- gas-phase dissociative ionization e⁻ + InMeF(dmp) → InMe(dmp) + F⁺ + 2 e⁻, dmp: 3-dimethylaminopropyl: ωB97M-V//ωB97X-D3(BJ) (remark: not checked against measurements) minimum energy thermochemically required for the reaction at 0 K 22.91 eV
- gas-phase dissociative electron attachment e⁻ + GaMe(NEt2) → GaMe + NEt2⁻: r2SCAN-D4//ωB97X-D3(BJ) (remark: not checked against measurements) minimum energy thermochemically required for the reaction at 0 K 0.94 eV
- gas-phase negative ion formation via e⁻ + MoF(OH) → Mo(OH)⁻ + F: B2GP-PLYP-D3(BJ)//ωB97X-D3(BJ) (remark: not checked against measurements) minimum energy thermochemically required for the reaction at 0 K 4.79 eV
- gas-phase electron-impact dissociative ionization e + GaFBr → GaBr⁺ + F + 2e: ωB97M-V//ωB97X-D3(BJ) (remark: not checked against measurements) minimum energy thermochemically required for the reaction at 0 K 12.68 eV
- electron-impact fragmentation of WCl₃Br₂ gas into the cation WCl₃Br⁺ and the atomic anion Br⁻: ωB97M-V//ωB97X-D3(BJ) (remark: not checked against measurements) minimum energy thermochemically required for the reaction at 0 K 6.84 eV
- the gas-phase dissociative ionization e⁻ + LaCl3(NHMe2) → LaCl2(NHMe2) + Cl⁺ + 2 e⁻: ωB97M-V//ωB97X-D3(BJ) (remark: not checked against measurements) minimum energy thermochemically required for the reaction at 0 K 18.74 eV
- gas-phase ion-pair formation e⁻ + n-C3F7OCF=CF2 → CF3CF2CFOCFCF2⁺ + F⁻ + e⁻, parent molecule: perfluoro(propyl vinyl ether): PBE0-D3(BJ)//ωB97X-D3(BJ) (remark: not checked against measurements) minimum energy thermochemically required for the reaction at 0 K 9.77 eV
- gas-phase dissociative ionization e⁻ + MgH(tBu) → MgH⁺ + tBu + 2 e⁻: r2SCAN-D4//ωB97X-D3(BJ) (remark: not checked against measurements) minimum energy thermochemically required for the reaction at 0 K 8.77 eV
- the gas-phase dissociative electron attachment e⁻ + CuCl(PF3) → CuCl⁻ + PF3: r2SCAN-D4//ωB97X-D3(BJ) (remark: not checked against measurements) minimum energy thermochemically required for the reaction at 0 K 0.42 eV
- gas-phase DI process e⁻ + Ru(CO)₂(NH₃) → 2e⁻ + Ru(CO)₂⁺ + NH₃: r2SCAN-D4//ωB97X-D3(BJ) (remark: not checked against measurements) minimum energy thermochemically required for the reaction at 0 K 9.06 eV
- gas-phase reaction e + RhBr(CO) → CO⁺ + RhBr + 2e: ωB97M-V//ωB97X-D3(BJ) (remark: not checked against measurements) minimum energy thermochemically required for the reaction at 0 K 15.85 eV
- S⁺ production in the gas phase through e⁻ + SH → S⁺ + H + 2e⁻: r2SCAN-D4//ωB97X-D3(BJ) (remark: not checked against measurements) minimum energy thermochemically required for the reaction at 0 K 14.05 eV